DFT results

[r2SCAN meta-GGA] Mo8C3P [P422]: D_calc = 9.344 g/cc, mean nearest-neighbour (NN) spacing = 2.309 Å, unit-cell edge length a = 5.382 Å, lattice parameter c = 5.120 Å, mean interatomic distance between phosphorus and its 10 nearest neighbouring atoms = 2.466 Å, mean interatomic distance between carbon and its 10 nearest neighbouring atoms = 2.381 Å
[DFT (PBEsol)] RbTlIn2I3Cl [Pm]: D_calc = 4.865 g/cc, mean nearest-neighbour (NN) spacing = 3.250 Å, unit-cell edge length a = 8.336 Å, cell parameter along the b axis = 4.850 Å, lattice parameter c = 8.345 Å, conventional-cell β = 108.8 °